DFT-PBEsol predicts that alpha-CdIn2Se4 has an energy of formation of -0.5 eV per atom.
PBE+D3(BJ) gives an atomically thin sheet of ZrSnN2Cl2 (space group C2/m) (1 layer) an energy of formation of -1.1 eV per atom.
RPBE predicts that SnGeSi22 (space group P1) has an energy of formation of 0.0 eV per atom.
rev-vdW-DF2 gives SnZnSe2 (space group R3m) (remark: doubtful: it includes the strain energy of another functional's geometry) an energy of formation of -0.4 eV per atom.